DFT results

Crystal & Space group & Method & Volume per atom [A^3/atom] \\
\hline
CoPtNi2Al2 & P4mm & r²SCAN & 12.2 \\